First-principles data

In the lab, unstrained Ag (Fm-3m) shows a resistivity of 1.6 μΩ cm (bulk) and an electron–phonon coupling constant of 0.11 (tunnelling). In the lab, unstrained Ag (fcc, Fm-3m) shows a resistivity of 1.62 μΩ cm (293 K). Within r2SCAN, Ag [Fm-3m, cubic] (under biaxial strain of -0.75% in the (001) plane) is found to have a basal-plane ρ_e-ph at 300 K of 1.748 micro-ohm cm, a c-axis resistivity due to electron-phonon scattering at 300 K of 1.759 micro-ohm cm, a λ of 0.139 and an electron mean free path λ (300 K) of 50.03 nm.
Within PET-OMAD-S (machine-learned potential), TiWMoAl [F-43m, cubic] (remark: without LO-TO splitting) is found to have a top zone-centre optical mode of 339 cm-1.
θ-TaN [P-6m2] (+2.25% uniaxial strain along [1-100]) was studied in PET-OMat-S (machine-learned potential), where its min. optical phonon freq. at Γ (imag. as negative) equals 478.6 cm-1.
Within PBEsol, AlB2-type MgB2 (+1.6% uniaxial strain parallel to [0001]) is found to have an ab-plane ρ × λ of 8.206 10⁻¹⁶ Ω m², a c-axis resistivity scaling figure of merit (ρ_0λ) of 11.31 10⁻¹⁶ Ω m², an energy relative to the unstrained structure of 2.049 meV per atom and a uniaxial stress (+ tensile, − compressive) of 3.939 GPa.
HfRu3 [Pm-3m, cubic] was studied in PET-OMAD-S (machine-learned potential), where its average volume per atom equals 14.8 Å^3/atom.
Measurements on LiAl (Fd-3m) find a formation enthalpy of -48.1 kJ/mol, or -0.249 eV/atom (298 K). β-LiAl [Fd-3m, cubic] was studied in r2SCAN, where its formation energy from the elements equals -0.20 eV per atom.
In the lab, CaSO4 (Cmcm) shows a formation enthalpy of -1434.1 kJ/mol (orthorhombic, 298 K). anhydrite (CaSO4) was studied in MACE-MPA-0 (machine-learned potential), where its formation energy from the elements equals -2.38 eV per atom.
Within PBEsol, Rb2Te [Fm-3m, cubic] (same cell size and shape as Rb2Se) (remark: doubtful) is found to have an orientationally averaged effective hole mass (harmonic average) of 1.681 mₑ.
TlBiS2 [R-3m] (at 4 GPa) was studied in PET-OMAD-S (machine-learned potential) (remark: without LO-TO splitting), where its top zone-centre optical mode equals 248 cm-1.
Within PBEsol, MoAg [Pmma] (on the lattice of MoIr) is found to have an avg. NN distance r_NN of 2.614 angstrom and a mean distance d_avg of the 12 nearest atoms from the Ag site of 2.744 angstrom.
Within PBEsol, BAl3As4 [R3m] is found to have a Hill shear modulus of 43.65 GPa, an E_VRH of 110.6 GPa, a single-crystal elastic constant C11 of 135.8 GPa, a single-crystal elastic constant C12 of 47.03 GPa and a single-crystal elastic constant C13 of 43.32 GPa.
Within PBE, AgAlS2 [P3m1, trigonal] (+1.5% uniaxial strain parallel to [0001]) is found to have an energy relative to the unstrained structure of 1.823 meV per atom and a uniaxial stress (+ tensile, − compressive) of 2.135 GPa.